DFT results

amorphous InGaZnO_x (In/Ga/Zn molar ratio 4/1/1), Zn atom (neighbours O at 1.86, 1.91, 2.01 and 2.17 Å; nearest metal In at 3.10 Å; 3.87 Å from the defect) at interstitial H (charge +1; as a hydroxyl; nearest metals Ga at 2.7 Å, Ga at 2.7 Å, In at 2.8 Å, In at 2.8 Å and In at 3.0 Å) by HSE06 on r²SCAN geometries (remark: such values missed their lab check; a learned potential made the glass) => ⁶⁷Zn C_Q -27.9 MHz, EFG tensor asymmetry 0.70
amorphous InGaZnO_x (In/Ga/Zn molar ratio 1/3/6), Zn atom (bonded to 4 O; 2.33 Å from the defect) at interstitial H (charge +1; as a hydroxyl; nearest metals Zn at 2.3 Å, Zn at 2.4 Å, Ga at 2.5 Å, Zn at 2.6 Å and Ga at 2.7 Å) by HSE06 on r²SCAN geometries (remark: such values missed their lab check; a learned potential made the glass) => ⁶⁷Zn C_Q 17.1 MHz
amorphous Ga-Zn oxide (Ga:Zn = 1:2), Zn atom (bonded to 4 O at 1.97 to 2.10 Å), defect-free, quenched sample 7 by HSE06 on r²SCAN geometries (remark: such values missed their lab check; a learned potential made the glass) => ⁶⁷Zn C_Q 44.9 MHz
amorphous In-Ga-Zn oxide (In:Ga:Zn = 2:1:3), Zn atom (neighbours O at 1.81, 1.86 and 2.01 Å; nearest metal In at 2.82 Å; 2.73 Å from the defect) at an O vacancy (charge +2; the missing O was bonded to 1 Ga and 2 Zn; nearest metals Zn at 2.0 Å, Ga at 2.4 Å, Zn at 2.7 Å, Zn at 2.8 Å and Ga at 3.3 Å) by LAK on r²SCAN geometries (remark: such values missed their lab check; a learned potential made the glass; includes a lasting rearrangement of the glass; the sign means little, as η is near 1) => ⁶⁷Zn C_Q 47.6 MHz, EFG tensor asymmetry 0.93